We ran DFT (r2SCAN) on YRuAl2 (Cmcm) and found that its lowest ω_opt(Γ) (< 0 if imaginary) is 85.83 cm⁻¹.
We ran DFT (r2SCAN) on SnSi₃ (#164) (under an applied pressure of 4.5 GPa) and found that its lowest ω_opt(Γ) (< 0 if imaginary) is 48.42 cm⁻¹, its κ_l,avg (300 K) is 50.13 W/(m·K), its phonon thermal conductivity perpendicular to the c-axis at 300 K is 58.61 W/(m·K), its lattice thermal conductivity in the c direction at 300 K is 33.16 W/(m·K) and its isotopically pure lattice thermal conductivity κ_pure at 300 K, averaged over x, y and z is 55.99 W/(m·K).
When RbHS (#160) (under an applied pressure of 3 GPa) is calculated with DFT (r2SCAN), the lowest ω_opt(Γ) (< 0 if imaginary) is 109.5 cm⁻¹, the average high-frequency dielectric constant is 2.957, the directionally averaged long-wavelength refractive index is 1.720 and the birefringence Δn (n_e − n_o) is -0.064.
When VCo₃S₄ (#215) is calculated with MACE-MPA-0 (machine-learned potential), the lowest ω_opt(Γ) (< 0 if imaginary) is 84.26 cm⁻¹.
We ran DFT (PBEsol) on FrRbAg₂Te₂ (#164) (under an applied pressure of 1.5 GPa) and found that its lowest ω_opt(Γ) (< 0 if imaginary) is 40.55 cm⁻¹.
We ran DFT (PBEsol) on BaH₂CdO₂Cl₂ (#156) and found that its lowest ω_opt(Γ) (< 0 if imaginary) is 38.45 cm⁻¹, its average high-frequency dielectric constant is 3.458, its directionally averaged long-wavelength refractive index is 1.860 and its birefringence Δn (n_e − n_o) is -0.049.
When PbSiN2 (I-42d) is calculated with DFT (r2SCAN), the lowest ω_opt(Γ) (< 0 if imaginary) is -190.7 cm⁻¹.
We ran PET-OMAD-S (machine-learned potential) on Ga₄AlBN₆ (#146) (under an applied pressure of 8 GPa) and found that its lowest ω_opt(Γ) (< 0 if imaginary) is 156.2 cm⁻¹.